Simulation summary

* 10H-zinc sulphide, +3% uniaxial strain along [0001]: DFT (PBE) calculated band gap 1.86 eV; vs experiment: unstrained ZnS (β, zincblende, F-43m): band gap 3.84 eV